Calculated properties

According to SevenNet-0+D3(BJ) (machine-learned potential), Na2MgCl2Br2 in Cmmm has a volume of 24.8 Å³/atom.

According to DFT (PBEsol), Ba2AlBi5 in I4mm has an elastic constant C33 of 42.40 GPa, an elastic constant C44 of 21.87 GPa, a Poisson's ratio (Hill average) of 0.307, a longitudinal speed of sound in a polycrystal of 2.601 km/s, a transverse speed of sound in a polycrystal of 1.373 km/s and an elastic Debye temperature of 143.8 K.

According to DFT (r2SCAN), Ta3Ag2 in I4/mmm (keeping the Ta3Cu2 lattice) has a mean distance to the nearest neighbour of 2.708 Å and a mean distance from the Ag site to its 14 nearest neighbours of 2.902 Å.

At the r2SCAN+D3(BJ) level, In3TlAl2Sb6 in Pmm2 (remark: doubtful: it includes the strain energy of another functional's geometry) shows an energy of formation of -0.15 eV/atom.